## delta′-niobium nitride (space group P6₃/mmc), (112̄0)-plane biaxial strain: +1%, cell clamped out of plane
r²SCAN results
near-Fermi-level density of states (DOS, window half-width ≈ 0.2 eV): 0.187 states/eV per atom
mean Fermi speed: 4.276 10⁵ m/s
strain energy: 5.245 meV per atom
average in-plane stress (σxx + σyy)/2 (tensile > 0): 7.648 GPa

## InSnSb₂ (space group R3̄m)
AM05 results
remark: doubtful
near-Fermi-level density of states (DOS, window half-width ≈ 0.2 eV): 0.518 states/eV per atom

## SnGe (space group Cm), at the lattice parameters of AlGe
optPBE-vdW results
near-Fermi-level density of states (DOS, window half-width ≈ 0.2 eV): 0.447 states/eV per atom
mean Fermi speed: 10.88 10⁵ m/s

## BaNiZnAs₂ (space group I4̄m2)
MS-B86bl results
near-Fermi-level density of states (DOS, window half-width ≈ 0.2 eV): 0.586 states/eV per atom

## Sr2IrCoSi2 (space group P-4m2)
AM05 results
near-Fermi-level density of states (DOS, window half-width ≈ 0.2 eV): 0.545 states/eV per atom

## ZrPtPdZn (space group F4̄3m)
DFT-LDA results
near-Fermi-level density of states (DOS, window half-width ≈ 0.2 eV): 0.579 states/eV per atom
mean Fermi speed: 4.912 10⁵ m/s

## PdAu₂Zn₂ (space group R3̄m), pressurized to 6 GPa
r²SCAN results
near-Fermi-level density of states (DOS, window half-width ≈ 0.2 eV): 0.205 states/eV per atom

## Hf₂InN (space group R3̄m)
GGA-PBEsol results
near-Fermi-level density of states (DOS, window half-width ≈ 0.2 eV): 0.359 states/eV per atom
mean Fermi speed: 4.687 10⁵ m/s
isotropic shear modulus μ (Hill approximation): 84.59 GPa
E_VRH: 214.4 GPa
elastic modulus C11: 287.5 GPa
elastic modulus C12: 72.72 GPa

## CsVTe₃ (space group C222₁)
GGA-PBEsol results
near-Fermi-level density of states (DOS, window half-width ≈ 0.2 eV): 0.273 states/eV per atom

## SnGe5 (space group P3m1), at 1.5 GPa
GGA-PBEsol results
near-Fermi-level density of states (DOS, window half-width ≈ 0.2 eV): 0.051 states/eV per atom

## Ga₃NPSb (space group P3m1), [0001], [112̄0] shear strain component = +0.75%
r²SCAN results
near-Fermi-level density of states (DOS, window half-width ≈ 0.2 eV): 0.145 states/eV per atom
strain energy: 0.124 meV per atom
shear stress τ: 0.267 GPa

## nickel monosilicide (space group Pmmn), at the lattice parameters of NiAl
optB88-vdW results
near-Fermi-level density of states (DOS, window half-width ≈ 0.2 eV): 0.281 states/eV per atom
mean Fermi speed: 4.542 10⁵ m/s

## ZrV₂Ru₃ (space group P4/mmm)
optB88-vdW results
near-Fermi-level density of states (DOS, window half-width ≈ 0.2 eV): 0.948 states/eV per atom

## ruthenium monophosphide (space group Cmcm)
r²SCAN results
near-Fermi-level density of states (DOS, window half-width ≈ 0.2 eV): 0.480 states/eV per atom
mean Fermi speed: 5.683 10⁵ m/s
isotropically averaged Drude plasma energy: 5.589 eV
ρ × λ (directional average): 10.32 10⁻¹⁶ Ω m²

## IrIn₂ (space group Fm3̄m)
optB88-vdW results
near-Fermi-level density of states (DOS, window half-width ≈ 0.2 eV): 0.507 states/eV per atom
mean Fermi speed: 8.078 10⁵ m/s
isotropic shear modulus μ (Hill approximation): 26.91 GPa
E_VRH: 74.36 GPa
elastic modulus C11: 140.3 GPa
elastic modulus C12: 86.82 GPa

## HfNbAsP (space group P6̄m2), at the lattice parameters of HfZrAsP
OFR2 results
near-Fermi-level density of states (DOS, window half-width ≈ 0.2 eV): 0.492 states/eV per atom

## NiNbP2 (space group P63/mmc), on the lattice of NiMoP2
HISS results
near-Fermi-level density of states (DOS, window half-width ≈ 0.2 eV): 0.263 states/eV per atom

## Mn₂FeNi (space group Pmm2)
r²SCAN results
near-Fermi-level density of states (DOS, window half-width ≈ 0.2 eV): 1.058 states/eV per atom
mean Fermi speed: 2.298 10⁵ m/s

## Pd5In (space group P-6m2), on the lattice of Ag5In
HSE results
near-Fermi-level density of states (DOS, window half-width ≈ 0.2 eV): 1.005 states/eV per atom

## AlHf₄N₄ (space group I4/m), pressurized to 16 GPa
HSEsol+SOC results
near-Fermi-level density of states (DOS, window half-width ≈ 0.2 eV): 0.326 states/eV per atom

## rhombohedral Ni3Se2 (space group R32)
BLYP results
near-Fermi-level density of states (DOS, window half-width ≈ 0.2 eV): 0.432 states/eV per atom

## AgGa2Ge5 (space group Fmmm)
MS-PBEl results
near-Fermi-level density of states (DOS, window half-width ≈ 0.2 eV): 0.371 states/eV per atom

## Pt₂SSe₂Te (space group P3m1)
vdW-DF3-opt2 results
near-Fermi-level density of states (DOS, window half-width ≈ 0.2 eV): 0.327 states/eV per atom

## SrAuZnSi₂ (space group I4̄m2)
HSE results
near-Fermi-level density of states (DOS, window half-width ≈ 0.2 eV): 0.184 states/eV per atom
isotropic shear modulus μ (Hill approximation): 54.54 GPa
E_VRH: 133.9 GPa
elastic modulus C11: 149.6 GPa
elastic modulus C12: 34.83 GPa
elastic modulus C13: 51.03 GPa